Calculated properties

According to r2SCAN+SOC, L12 VPd3 (under uniaxial strain of +1.5% in the [001] direction) has a magnitude of the largest atomic orbital magnetic moment of 0.023 μ_B.
At the r2SCAN+SOC level, PuIn3 (Pm-3m) (remark: not the ground state) shows a magnitude of the largest atomic orbital magnetic moment of 1.756 μ_B.
At the r2SCAN+SOC level, RuCuPtAl (F-43m) shows a magnitude of the largest atomic orbital magnetic moment of 0.103 μ_B.